DFT results

Compound & Case & Method & Remark & Thermochemical onset at 0 K [eV] \\
\hline
gas-phase dissociative ionization e⁻ + Hf(MeCp)(NMe2)3 → Hf(NMe2)3⁺ + MeCp + 2 e⁻ & - & B2GP-PLYP-D3(BJ)//ωB97X-D3(BJ) & not checked against measurements & 9.65 \\
the gas-phase dissociative electron attachment e⁻ + AlFBr2 → AlFBr⁻ + Br & - & r2SCAN-D4//ωB97X-D3(BJ) & not checked against measurements & 2.12 \\
the gas-phase dissociative ionization e⁻ + WOF4(NHMe2) → WOF4 + HNMe2⁺ + 2 e⁻ & - & r2SCAN-D4//ωB97X-D3(BJ) & not checked against measurements & 9.14 \\
loss of a neutral Pb atom on electron ionization of gaseous Pb(OH) to leave OH⁺ and 2 free electrons & - & CCSD(T)//ωB97X-D3(BJ) & not checked against measurements; an atom's spin-orbit lowering may be too small & 15.79 \\
the gas-phase dissociative electron attachment e⁻ + PH(iPr) → PH⁻ + iPr & - & r2SCAN-D4//ωB97X-D3(BJ) & not checked against measurements & 1.47 \\
reaction SiCl(OH)₂(g) + e⁻ → SiCl(OH)⁻(g) + OH(g) & - & B2GP-PLYP-D3(BJ)//ωB97X-D3(BJ) & not checked against measurements & 3.05 \\
NH₂⁻ formation via Re atom loss upon electron attachment to gas-phase Re(NH₂) & - & ωB97M-V//ωB97X-D3(BJ) & not checked against measurements & 1.97 \\
reaction MnI(CO)₂(g) + e⁻ → Mn(CO)₂(g) + I⁻(g) & - & r2SCAN-D4//ωB97X-D3(BJ) & not checked against measurements & -0.42 \\
gas-phase dissociative ionization e⁻ + CH2=NH → CH2 + NH⁺ + 2 e⁻ & parent molecule: methanimine & PBE0-D3(BJ)//ωB97X-D3(BJ) & a ground state's spin is unsure & 20.23 \\
reaction MoSCl₂(g) + e⁻ → MoSCl(g) + Cl⁻(g) & - & B2GP-PLYP-D3(BJ)//ωB97X-D3(BJ) & not checked against measurements; spin-contaminated & 0.71 \\
reaction CF₃OH(g) + e⁻ → CF₃⁻(g) + OH(g) & parent molecule: trifluoromethanol & r2SCAN-D4//ωB97X-D3(BJ) & not checked against measurements & 3.11 \\
gas-phase dissociative electron attachment e⁻ + GeMeCl2 → GeMeCl + Cl⁻ & - & PBE0-D3(BJ)//ωB97X-D3(BJ) & not checked against measurements & -0.80 \\
reaction GeCl₂(OH₂)(g) + e⁻ → GeCl₂⁻(g) + H₂O(g) & - & CCSD(T)//ωB97X-D3(BJ) & not checked against measurements & -0.94 \\
Cl-loss channel forming InCl₂(CO)⁻ in DEA to gaseous InCl₃(CO) & - & PBE0-D3(BJ)//ωB97X-D3(BJ) & not checked against measurements & 0.61 \\
the gas-phase ion-pair formation e⁻ + YCl2(SMe) → YCl2⁺ + SMe⁻ + e⁻ & - & PBE0-D3(BJ)//ωB97X-D3(BJ) & not checked against measurements & 8.57 \\
IrHF₂ + H⁺ + 2e⁻ channel in the electron ionization of gas-phase IrH₂F₂ & - & r2SCAN-D4//ωB97X-D3(BJ) & not checked against measurements & 16.15 \\
the gas-phase dissociative electron attachment e⁻ + CrF4 → CrF3 + F⁻ & - & ωB97M-V//ωB97X-D3(BJ) & not checked against measurements & 0.37 \\
the gas-phase dissociative ionization e⁻ + CF3CH2CF3 → CF3CHCF3 + H⁺ + 2 e⁻ & parent molecule: 1,1,1,3,3,3-hexafluoropropane & r2SCAN-D4//ωB97X-D3(BJ) & - & 17.84 \\
F-loss channel forming BOF⁻ in DEA to gaseous BOF₂ & - & B2GP-PLYP-D3(BJ)//ωB97X-D3(BJ) & not checked against measurements & 3.19 \\
gas-phase ion-pair formation e⁻ + Ir(acac)2 → Ir(acac)⁺ + acac⁻ + e⁻ & acac: acetylacetonato & PBE0-D3(BJ)//ωB97X-D3(BJ) & not checked against measurements & 9.12 \\
the gas-phase dissociative electron attachment e⁻ + Co(CO)(NO)(N2) → Co(NO)(N2)⁻ + CO & - & ωB97M-V//ωB97X-D3(BJ) & not checked against measurements; spin-contaminated & 0.15 \\
gas-phase dissociative ionization e⁻ + Co(MeCp) → Co⁺ + MeCp + 2 e⁻ & - & r2SCAN-D4//ωB97X-D3(BJ) & not checked against measurements & 10.69 \\
the gas-phase ion-pair formation e⁻ + RuCl → Ru⁺ + Cl⁻ + e⁻ & - & ωB97M-V//ωB97X-D3(BJ) & not checked against measurements; an atom's spin-orbit lowering may be too small & 7.24 \\
electron-induced cleavage of a free SnH₃(CF₃) molecule into neutral SnH₃, the CF₃⁺ fragment ion and 2 outgoing electrons & - & PBE0-D3(BJ)//ωB97X-D3(BJ) & not checked against measurements & 11.77 \\